Simulation summary

When a dangling bond of Ge3≡Ge• type near the Ge(001)/HfO2 interface (0.6 Å into the Ge from interface 1, the upper (001) face of Ge against HfO2, total charge 0, reaction: Ge-H → H in one of that atom's back bonds) is calculated with r2SCAN meta-GGA (remark: one path at one site in one model; the bonds that change differ from those named; the reactants have a lower arrangement; not checked against measurements), the energy of the initial state relative to the neutral passivated site alone is 0.08 eV.